{"compound": "InAg5Mg4", "space_group": "P4/mmm, #123", "method": "r2SCAN", "bulk modulus [GPa]": 71}
{"compound": "Ba2SmInSe5", "space_group": "Cmc21", "method": "derived from perturbation theory for the dielectric response (r2SCAN)", "largest principal refractive index": 2.55, "mean Born charge of In [e]": 2.78}
{"compound": "ScBiSe3", "space_group": "Pnma, #62", "method": "HSE06, on the structure from r2SCAN+rVV10", "electronic permittivity in HSE06": 9.23}
{"compound": "ordered Ga0.5Al0.5P", "space_group": "P-4m2, #115", "method": "r2SCAN+rVV10", "density [g/cm³]": 3.25, "energy above competing phases [meV/atom]": 4, "cohesive energy [eV/atom]": 4.09}
{"compound": "CrScAsO6", "space_group": "Cc, #9", "method": "r2SCAN+U", "formation energy [eV per atom]": -2.34}
{"compound": "9R-barium germanate", "space_group": "R-3m, #166", "method": "HSE06", "calculated least direct gap [eV]": 3.90}
{"compound": "In2CuPS2", "space_group": "I-4m2, #119", "method": "r2SCAN", "electron-phonon coupling λ with 0.1 holes per atom in r2SCAN": 0.16, "logarithmic mean energy of the phonons that couple with 0.1 holes per atom in r2SCAN [meV]": 12.4, "superconducting temperature by anisotropic theory with 0.1 holes per atom in r2SCAN [K]": 0.0, "superconducting temperature with 0.1 holes per atom in r2SCAN [K]": 0.0}
{"compound": "MoHf3N6", "space_group": "Cmc21, #36", "method": "r2SCAN", "lattice thermal conductivity in its best direction at 300 K by the Boltzmann equation in r2SCAN [W/(m K)]": 7.32}